DFT results

| crystal | symmetry | method | result |
|---|---|---|---|
| CaIr6Ge3Si | P-6m2 | r2SCAN | Vzz(Ca) -1.49 ×10²¹ V/m²; EFG asymmetry parameter η at the Ca site 0.00; Ca NQCC (absolute value) 1.47 MHz; max. NQR freq. (Ca) 0.315 MHz; Vzz(Ge) 7.03 ×10²¹ V/m²; EFG asymmetry parameter η at the Ge site 0.95 |
| B4 Ta1 Ti1 | P6/mmm | r2SCAN | closest B–B contact distance 1.77 Å; nearest-neighbour Ti–B distance 2.37 Å; nearest-neighbour Ta–B distance 2.43 Å |
| HfTi2NiRh2Al3 | Amm2 | r2SCAN | mean Hf Bader volume 13.5 Å3; mean Ti Bader volume 10.4 Å3; mean Ni Bader volume 24.1 Å3; mean Rh Bader volume 25.2 Å3; mean Al Bader volume 9.4 Å3 |
| Ga1 Ir1 Ti2 | Cmmm | r2SCAN | plasma energy 4.30 eV; r.m.s. Fermi speed 4.10 ×10⁵ m/s; λ × ρ0 11.8 ×10⁻¹⁶ Ω m²; plasma frequency along the direction where it is lowest 3.24 eV; maximum plasma frequency 5.32 eV; figure of merit ρλ along the optimal transport axis 7.96 ×10⁻¹⁶ Ω m² |